Simulation summary

ordered Mg0.6Hg0.4Se in No. 119 by HSE06 + SOC → undoped a-axis Seebeck coefficient at 900 K -453 uV/K, c-axis Seebeck coefficient αc (undoped, T = 900 K) -791 uV/K
N3PZn2 in No. 36, P 2p, reference: CoP, in space group 62 by DFT (r2SCAN) → binding energy with respect to the top of the valence band 131.38 eV, BE shift 1.88 eV, initial-state BE shift 0.16 eV, final-state screening contribution to the chemical shift 1.71 eV